Simulation summary

| Compound | Space group | Theory | Result |
|---|---|---|---|
| tetragonal CdCa<sub>2</sub>N<sub>2</sub> | I4/mmm | DFT (r2SCAN) | density ρ 4.28 g/cm^3; E<sub>compound</sub> − E<sub>competing</sub> phases 4 meV per atom; cohesive energy E<sub>c</sub> 3.65 eV/atom |
| hexagonal Dy<sub>5</sub>Ge<sub>3</sub>C | P6<sub>3</sub>/mcm | DFT (r2SCAN) | density ρ 8.62 g/cm^3; E<sub>compound</sub> − E<sub>competing</sub> phases 29 meV per atom; total DOS at the Fermi energy 0.73 per eV per atom |